DFT results

Within harmonic transition-state theory on optB88-vdW//rev-vdW-DF2, PH3* dissociation to PH2* + H* on the NiAl(110) surface exposing both Al and Ni (remark: the same calculation in rev-vdW-DF2 missed its lab check on barriers) is found to have a log10 of the rate constant of the forward reaction in s⁻¹ at 200 °C of 8.9, a log10 of the rate constant of the forward reaction in s⁻¹ at 300 °C of 9.5, a log10 of the rate constant of the forward reaction in s⁻¹ at 400 °C of 9.9, a log10 of the reverse rate constant in s⁻¹ at 300 °C, per site at unit coverages of 7.9 and a log10 of the reactive sticking coefficient at 300 °C of 0.0.
Within harmonic transition-state theory on rev-vdW-DF2, the reaction Ru(Me-amd)2(CO)2* + O* → Ru(Me-amd)(CO)2* + CH3NC(CH3)(O)NCH3* on Ru(10-15) (Me-amd: N,N'-dimethylacetamidinate) (remark: this method missed its lab check on barriers; a much lower path may exist; only an estimate, as no saddle converged; further bonds break past the saddle) is found to have a log10 k_fwd (s⁻¹ per site, unit coverages) at 200 °C of -13.1, a log10 k_fwd (s⁻¹ per site, unit coverages) at 300 °C of -8.3, a log10 k_fwd (s⁻¹ per site, unit coverages) at 400 °C of -4.9 and a log10 of the reverse rate constant in s⁻¹ at 300 °C, per site at unit coverages of -10.6.
Within harmonic transition-state theory on RPBE//rev-vdW-DF2, the surface reaction RhCl3* + B* ⟶ RhCl2* + BCl* on the Rh(111) slab is found to have a log10 k_fwd (s⁻¹ per site, unit coverages) at 200 °C of 7.3, a log10 k_fwd (s⁻¹ per site, unit coverages) at 300 °C of 8.2, a log10 k_fwd (s⁻¹ per site, unit coverages) at 400 °C of 8.8 and a log10 of the reverse rate constant in s⁻¹ at 300 °C, per site at unit coverages of 0.6.
Within harmonic transition-state theory on r2SCAN+rVV10//rev-vdW-DF2, the reaction Ti(CH3)* → Ti(CH2)* + H* on N/Ti-terminated TiN(100) (remark: the same calculation in rev-vdW-DF2 missed its lab check on barriers; the program warned about an electronic state; the barrier may be too low, as DFT didn't follow the whole path) is found to have a log10 of the rate constant of the forward reaction in s⁻¹ at 200 °C of 6.1, a log10 of the rate constant of the forward reaction in s⁻¹ at 300 °C of 7.4, a log10 of the rate constant of the forward reaction in s⁻¹ at 400 °C of 8.4 and a log10 of the reverse rate constant in s⁻¹ at 300 °C, per site at unit coverages of 13.1.
dissociation of adsorbed AlH(acac) into adsorbed AlH and adsorbed acetylacetonate on the (111) surface of Cu (acac: acetylacetonate) was studied in harmonic transition-state theory on RPBE//rev-vdW-DF2, where its log10 of the rate constant of the forward reaction in s⁻¹ at 200 °C equals -11.9, its log10 of the rate constant of the forward reaction in s⁻¹ at 300 °C equals -7.4, its log10 of the rate constant of the forward reaction in s⁻¹ at 400 °C equals -4.3 and its log10 of the reverse rate constant in s⁻¹ at 300 °C, per site at unit coverages equals 11.6.
CH3* dissociation to CH2* + H* over Si-terminated TiSi(210) (lattice constants b < c < a) was studied in harmonic transition-state theory on r2SCAN+rVV10//rev-vdW-DF2 (remark: the same calculation in rev-vdW-DF2 missed its lab check on barriers), where its log10 of the rate constant of the forward reaction in s⁻¹ at 200 °C equals 4.4, its log10 of the rate constant of the forward reaction in s⁻¹ at 300 °C equals 6.0, its log10 of the rate constant of the forward reaction in s⁻¹ at 400 °C equals 7.1 and its log10 of the reverse rate constant in s⁻¹ at 300 °C, per site at unit coverages equals 4.9.
splitting of chemisorbed C2H5 into adsorbed C2H4 and a hydrogen adatom on Al-terminated Al3Ta(110) was studied in harmonic transition-state theory on rev-vdW-DF2 (remark: this method missed its lab check on barriers), where its log10 of the rate constant of the forward reaction in s⁻¹ at 200 °C equals 0.5, its log10 of the rate constant of the forward reaction in s⁻¹ at 300 °C equals 2.6, its log10 of the rate constant of the forward reaction in s⁻¹ at 400 °C equals 4.2 and its log10 of the reverse rate constant in s⁻¹ at 300 °C, per site at unit coverages equals 9.2.
the reaction RhH(PF3)* → Rh(PF3)* + H* on Al/Rh-terminated RhAl(110) was studied in harmonic transition-state theory on r2SCAN+rVV10//rev-vdW-DF2 (remark: the same calculation in rev-vdW-DF2 missed its lab check on barriers), where its log10 of the rate constant of the forward reaction in s⁻¹ at 200 °C equals 10.6, its log10 of the rate constant of the forward reaction in s⁻¹ at 300 °C equals 11.0, its log10 of the rate constant of the forward reaction in s⁻¹ at 400 °C equals 11.4 and its log10 of the reverse rate constant in s⁻¹ at 300 °C, per site at unit coverages equals 12.9.